DFT results

the reactant complex of the gas-phase ligand exchange Hf(N(CH3)2)3Cp + AlCl3 → Hf(N(CH3)2)3Cl + AlCpCl2, singlet; PBE0-D3(BJ)//ωB97X-D3(BJ) (remark: not checked against measurements); H(298 K) − ΣH(free reactants, 298 K) -189.5 kJ mol⁻¹
solution-phase reaction SiH2F(SiH3) + NH2OH → SiH2F(ONH2) + SiH4 (solvent: water), undissociated molecules at 1 mol/L in pure water, no explicit solvent; ωB97M-V/C-PCM//B3LYP-D4 (remark: checked against only a few measurements); G(products) − G(reactants) at 25 °C -108.9 kJ mol⁻¹
Si-O scission by HF2⁻(aq) in Si(CH2CH2CF3)(CH3)2-OSiH3 (silylated oxide/low-k cluster model), 3 further explicit waters, etchant at 1 mol/L, associative path; ωB97M-V/SMD//B3LYP-D4 (remark: this method missed its lab check); electronic energy of the entrance-channel complex relative to the separated-reactant asymptote -28.3 kJ mol⁻¹; electronic energy of TS1 (Si–F bond formation and 2 H transfers) relative to the separated reactants 20.7 kJ mol⁻¹; electronic energy of the intermediate adduct with respect to the isolated reactants 5.0 kJ mol⁻¹; electronic energy of the second transition state (Si–O bond breaking with hydrogen transfer) with respect to the isolated reactants 16.7 kJ mol⁻¹; E_el(product complex) − E_el(separated reactants) -36.2 kJ mol⁻¹
β-gallium oxide, Te at the O position, charge +2, on the O site with 3 Ga at 1.84 to 1.94 Å, atom: O with 2 Ga at 1.93 to 2.08 Å and 1 Te at 2.04 Å, 2.0 Å from the defect; HSE06 ΔSCF on r²SCAN geometries (remark: such values missed their lab check); ΔE_B(O 1s) relative to the same site in the perfect lattice 1.62 eV; ΔE_B(O 1s) relative to the perfect-crystal O site average 1.39 eV
m-zirconia, Gd at the Zr position; HSE06 (remark: the host's gap may be too narrow; not checked against measurements; 4f levels left out); (+1/−1) transition level above the valence band 0.90 eV; (+1/−1) transition level below the conduction band 4.39 eV
a-In–Ga–Zn–O with cation ratio In:Ga:Zn = 1:2:1, O atom (bonded to 3 Ga at 1.86 to 1.92 Å), defect-free, quenched sample 8; HSE06 on r²SCAN geometries (remark: such values missed their lab check; a learned potential made the glass); NQCC C_Q for ¹⁷O 4.71 MHz
hexagonal boron nitride, C at the N position complexed with H at an interstitial site, at the measured lattice, charge -1, spin 1/2, about C3v symmetry, nucleus: B with 2 N at 1.45 Å and 1 C at 1.51 Å, 2.16 Å from the atom with the most spin, mean of 3 alike; DD-PBE0 on HSE06 geometries (remark: this charge is never the stable one); a_iso(¹¹B) 5.14 MHz; axial part b of the boron-11 hyperfine tensor (where A∥ = a + 2b) 5.11 MHz; ¹¹B quadrupolar coupling constant C_Q 3.99 MHz; ∫(ρ↑ − ρ↓) dV over the atom's Voronoi cell 0.070 electrons
amorphous GaZnO_x (Ga/Zn = 5/1), Ga atom (with a share of the trapped electrons; neighbours O at 1.90, 1.94 and 1.95 Å; H at 2.07 Å; nearest metal Ga at 2.57 Å; 1.61 Å from the defect) at an O vacancy holding one H (charge -1; as H on metal; the missing O was bonded to 3 Ga; nearest metals Ga at 1.6 Å, Ga at 1.7 Å, Ga at 2.2 Å, Ga at 3.2 Å and Ga at 3.3 Å); HSE06 ΔSCF on r²SCAN geometries (remark: not checked against measurements; a learned potential made the glass; metals trap two of the electrons; without the cell's charged background, about 0.2 eV higher per unit of positive charge); gallium 2p core-level binding energy minus its mean value in the film without defects -0.33 eV